{"formula": "RuPtNiAl3", "sg": "P4mm", "case": "(110) slab, 4.3 Å slab", "xc": "HSE06", "theoretical band-gap energy [eV]": 0.00}
{"formula": "FePdNi4", "sg": "C2/m", "case": "(100) slab, 7.5 Å slab", "xc": "r2SCAN", "surface energy γ [J/m2]": 2.38}
{"formula": "Au4In", "sg": "I4/m", "case": "(100) slab, 9.9 Å slab", "xc": "r2SCAN", "mean NN distance [Å]": 2.791, "z_max − z_min of the slab's atomic positions [Å]": 8.450, "minimum atomic pair distance r_min [Å]": 2.736}
{"formula": "TaVFe4", "sg": "F-43m", "case": "ruthenium at the iron position, substituted fraction x = 1/16", "xc": "PBEsol", "remark": "doubtful", "lattice parameter along the a axis [Å]": 6.613, "mean dopant-site bond length (CN = 6) [Å]": 2.397, "change in average atomic volume [%]": 1.723}
{"formula": "Tl3TaS4", "sg": "I-43m", "case": "niobium at the tantalum position, substituted fraction x = 1/4", "xc": "BEEF-vdW", "substitutional energy [eV]": 0.15}
{"formula": "Cr5MoGe2", "sg": "P-4m2", "xc": "r2SCAN", "density [g/cm³]": 8.433, "mean NN distance [Å]": 2.347, "lattice parameter along the a axis [Å]": 4.596, "c [Å]": 4.673, "Cr–neighbour distance averaged over the 14 closest atoms [Å]": 2.685, "Mo–neighbour distance averaged over the 14 closest atoms [Å]": 2.692}
{"formula": "In3Se2", "sg": "R-3m", "case": "(10-11) slab, 10.5 Å slab", "xc": "r2SCAN", "work function [eV]": 4.42}
{"formula": "K3TiCl6", "sg": "R-3", "xc": "PET-OMat-S (machine-learned potential)", "formation energy [eV/atom]": -2.00}
{"formula": "zincblende ZnTe", "xc": "PBEsol", "remark": "doubtful", "mean clamped-ion dielectric constant": 9.081, "n_avg (long-wavelength limit, mean over directions)": 3.014, "measured": "electronic permittivity 7.3 (optical dielectric constant), refractive index 3.1 (300 K, near the band gap, on its long-wavelength side)"}
{"formula": "MgNi2Ga", "case": "slab cut parallel to the (110) plane, roughly 8 Å in thickness, outermost Ga sites occupied by In", "xc": "mBEEF", "remark": "doubtful", "density of states within about 0.2 eV of the Fermi energy [states/eV per atom]": 0.459}
{"formula": "rocksalt PbS", "case": "(110) slab, 12.5 Å slab", "xc": "WC", "theoretical lowest direct bandgap [eV]": 1.096, "measured": "bulk PbS (rocksalt, Fm-3m): smallest direct gap 0.41 eV (300 K)"}
{"formula": "NiSn3", "sg": "P6_3/m", "case": "(0001) slab, 7.9 Å slab", "xc": "r2SCAN", "remark": "doubtful", "density of states within about 0.2 eV of the Fermi energy [states/eV per atom]": 0.543}